Simulation summary

With PBE, we obtain for the H_{i}[0] defect in TiYGe (P4/nmm, No. 129) (pure-element reservoirs, 24-atom supercell) (remark: doubtful: it includes the strain energy of another functional's geometry) an E_form of -0.74 eV.
Calculations on the Cu2Ni3Co2 (11-20) surface (R3m, No. 160) (slab thickness = 5.0 Å) with EAM (force field) yield a surface energy of 2.01 J/m².